{"compound": "rock salt CNb (001)", "system": "d_slab = 4.5 Å", "method": "r2SCAN", "surface energy [J/m²]": 1.65, "experiment": "CNb (Fm-3m): mean surface energy 2.35 J/m²"}